First-principles data

| compound | space group | theory | volume [Å³ per atom] |
|---|---|---|---|
| Cu10Fe2Sb4S13 | I-42m | DFT (r2SCAN) | 19.1 |
| LuF3 | #221 | DFT (r2SCAN) | 19.4 |
| Li2CdW2O8 | #2 | DFT (r2SCAN) | 11.3 |
| Hf5FeSb2 | I4/mcm | DFT (r2SCAN) | 20.5 |
| MgPd4Zn2Ga | #123 | DFT (r2SCAN) | 14.4 |
| Y3Ga9Al2 | #71 | DFT (r2SCAN) | 18.8 |
| Cr3Mn2N | #76 | DFT (r2SCAN) | 12.0 |
| CsBaUO4 | I4mm | r2SCAN+U | 19.6 |